Calculated properties

DD-PBE0 gives oxygen interstitial defect in amorphous In-Ga-Zn oxide of metal composition In:Ga:Zn = 3:2:1 (at a site where it rests at charge 0 as a peroxide ion, with O bonded to In at 2.28 Å, In at 2.43 Å, In at 2.49 Å, and O bonded to In at 2.14 Å, In at 2.20 Å, In at 2.43 Å) (remark: a learned potential made the glass; not checked against measurements, and a related check on crystals missed; one site in one model) a transition level ε(0/−2) measured down from the CBM of 1.72 eV and a transition level ε(0/−2) measured from the VBM of 1.52 eV. PBEsol gives tetragonal P42/nmc ZrO$_2$ with Sc substituting 12.5% of the cation sites and charge-compensating vacancies on 3.12% of the O sites (clamped to the polar phase's (111) plane at 0% biaxial strain, in its own lowest orientation, one quasi-random Zr28Sc4O62 cell) (remark: the same calculation in r2SCAN+rVV10 missed its lab check; the polar phase is strongly distorted) an energy relative to the polar o-phase (Pca2_1) film of -8.8 meV per formula unit. HISS predicts that a V_O+OH defect near the interface of a Si$_4$O$_5$N$_2$ layer on Si(001) (0.3 Å into the amorphous Si4O5N2 from interface 1) (remark: one site in one model; a lower structure may be missing; a nearby site is lower; a lower state of another sort isn't counted; its depth differs with its charge; not checked against measurements) has an E$_b$ (positive = bound) vs. free OH radical, E$_F$ = E$_{VBM}$ of Si of 3.88 eV. HSE06 on r2SCAN+rVV10 geometries gives polar orthorhombic (Pca21) ZrO2 with Mg on 3.12% of the cation sites and Ta on 6.25% of the cation sites (stress-free, one quasi-random Zr29Ta2MgO64 cell) (remark: not checked against measurements) a calculated band gap (counting any defect levels) of 5.22 eV. RPBE on r2SCAN geometries predicts that substitutional V on the Ru site in amorphous Ru$_{72}$B$_{28}$ (mean over sites) (remark: not checked against measurements; a learned potential made the glass) has an E$_f$ of the substitutional defect relative to bulk V and bulk Ru of -1.10 eV. PBEsol ΔSCF on r2SCAN+rVV10 geometries gives a C atom (in C2H3O2; bonded to 3 H and C) of reacted acetic acid (split into C2H3O2 (on Zr) and H (on O)) on hydroxylated monoclinic ZrO2(001), with 7.5 bridging OH per nm² (coverage 0.93 per nm²) (remark: its lab check passed, but had no case like this; other products may be lower) a C 1s binding energy (referenced to the vacuum level of the adsorbate-free surface, calibrated to one measured line) of 290.04 eV. rev-vdW-DF2//r2SCAN+rVV10 predicts that the reaction CCl4(g) → CCl3* + Cl* (dissociative adsorption) at the two atoms of one dimer (bare As and bare As) on clean GaAs(001) with the c(4×4)β reconstruction (the dimer is the middle one of its block, 1.28 nm² cell) (remark: not checked against measurements) has a ΔE$_{ads}$ before reaction (negative if bound) of -0.38 eV and a reaction energy with the separated reactants as the zero of energy, to the product of -0.18 eV. r2SCAN on r2SCAN+rVV10 geometries gives a Cl atom (in Cl4Si2; bonded to Si; one of 2 alike) of reacted Si2Cl6 (split into Cl4Si2 (on Al and N) and 2 × Cl (on Al)) on bare AlN(10$\bar{1}$0) surface (coverage 1.08 per nm²) (remark: other products may be lower) a Cl Bader charge (ground state) of -0.72 e, a net Bader charge of the core-ionized chlorine atom, core-hole charge included of 0.02 e, an increase in the adsorbate's Bader electron population with the core hole (an overestimate of the charge transfer) of 0.23 and a peak-to-peak variation of the initial-state chlorine 2p3/2 shift among like atoms of 0.17 eV. r2SCAN+rVV10 predicts that the Cl/Co(0001) adsorption system (θ_Cl = 1/4 ML) (remark: the added element's arrangement is assumed) has an electron work function of 5.08 eV. r2SCAN predicts that a Ga atom (neighbours O at 1.91, 1.93, 1.94, 2.03, 2.09 and 2.20 Å; nearest metal Ga at 2.78 Å; 3.76 Å from the defect) at an O vacancy (charge +2; the missing O was bonded to 3 Ga; nearest metals Ga at 1.9 Å, Ga at 2.2 Å, Ga at 2.6 Å, In at 2.8 Å and Ga at 3.1 Å) in amorphous In-Ga oxide (In:Ga = 1:2) (remark: such values missed their lab check; a learned potential made the glass; includes a lasting rearrangement of the glass) has a ⁷¹Ga C_Q of -18.5 MHz and an asymmetry parameter η of the electric field gradient tensor of 0.64. r2SCAN with semicore states gives an O atom (bonded to 2 In and 2 Zn at 2.00 to 2.22 Å) in a-In-Zn-O (cation ratio In:Zn = 2:1) (defect-free, quenched sample 4) (remark: such values missed their lab check; a learned potential made the glass) a nuclear quadrupole coupling constant C_Q of ¹⁷O of 1.87 MHz. r2SCAN ΔSCF on r2SCAN+rVV10 geometries gives a C atom (in CH3; bonded to 3 H, and to 3 Cu of the surface) of the adsorbed product of the step AlMe3 → AlMe2* + Me* on bare Cu(111) (coverage 1.14 per nm²) (remark: not checked against measurements; the product may have lower forms) a C 1s CLS (reference: C bonded to 3 H and Al in TMAl gas, WF of the adsorbate-free surface added) of -1.00 eV, an initial-state part of the C 1s shift (relative to C bonded to 3 H and Al in gaseous AlMe3, after adding the adsorbate-free surface's work function) of 2.26 eV and a final-state (screening) part of the C 1s shift (relative to C bonded to 3 H and Al in gaseous AlMe3, after adding the adsorbate-free surface's work function) of -3.26 eV. r2SCAN+rVV10 gives the band of the C-H stretch of CH3 bonded to C (the higher in wavenumber of 2 such; one mode per cell) at the reacting site before the step Et* + H* → C2H6 (earlier: C2H6 dissociates at a bond to H) on adsorbate-free Mo(110) (1.1 nm² cell) (remark: not checked against measurements) an absolute IR intensity A per cell (E-field perpendicular to the surface) of 6.7 km/mol. ωB97X-D3(BJ) predicts that the gas-phase protonolysis CpNi(NO) + HCOOH → Ni(HCOO)(NO) + CpH (remark: spin-contaminated) has a S(products) − S(reactants) at 298 K and 1 bar of 21.4 J/(mol K) and a zero-point energy correction to the reaction enthalpy of -5.4 kJ/mol. HSE06 on r2SCAN+rVV10 geometries predicts that a slab model of the tetragonal Hf$_{0.5}$Zr$_{0.5}$O$_2$ (110) surface (P42/nmc, free-standing, 6 cation layers) (indexed on a 3.6 × 3.6 × 5.2 Å cell, Hf and Zr in alternate planes, with 1 H2O taken up on each face per 26 Å² cell) (remark: the same calculation in r2SCAN+rVV10 missed its lab check; the bare film is only metastable; it may have no barrier to the lower form; only metastable) has a total-energy change on adsorption per H$_2$O added to the pristine slab (negative if stabilizing) of -1.741 eV. rev-vdW-DF2//r2SCAN+rVV10 predicts that the reaction SiHCl3(g) → SiCl3* + H* (dissociative adsorption) at the two atoms of one dimer (bare Ge and bare Ge) on otherwise chlorine-covered germanium (001)-(2×1) surface (2.56 nm² cell) (remark: r2SCAN+rVV10 missed its lab check on barriers) has an activation barrier relative to the adsorbed state of 1.12 eV, an apparent activation energy (TS relative to the separated reactants) of 0.49 eV, an energy barrier of the reverse step of 1.65 eV and an overall reaction barrier, maximum energy rise from any state to a subsequent state of 1.12 eV.